First-principles data

With SCAN+rVV10, we obtain for a Bi_Te center in SnTeS4 [Pmn21] (1 in 4) a substitution energy E_sub of -0.02 eV.

Calculations on a Mg_Si center in Hf2Si [I4/mcm] (1 in 8) with PBEsol yield a substitution energy E_sub of 3.76 eV.

With MACE-MPA-0 (machine-learned potential), we obtain for Ni substituting for Cu (site 2 of 4) in SrCa3Cu4 [P3m1] (1 in 16) a substitution energy E_sub of -0.01 eV.

With LDA, we obtain for a Ga_Sn center (next to 1 Ge and 3 Sn) in Sn5Ge7 [P3] (1 in 15) (remark: doubtful: it includes the strain energy of another functional's geometry) a substitution energy E_sub of -0.11 eV.

With LDA, we obtain for an Ag_Pb center in Ca5Pb3 [P63/mcm] (1 in 12) (remark: doubtful) a substitution energy E_sub of 0.89 eV.

Calculations on a Sb_Si center in Pd5Si [Cmcm] (1 in 6) with PBEsol yield a substitution energy E_sub of 1.41 eV.

Calculations on K substituting for Rb in Rb2LiAlH6 [Fm-3m] (1 in 8) with r2SCAN yield a substitution energy E_sub of -0.11 eV.

Calculations on a Ga_Mn center (site 2 of 2) in alpha-MnMoO4 [C2/m] (1 in 4) with PBEsol (remark: not the ground state) yield a substitution energy E_sub of 0.46 eV.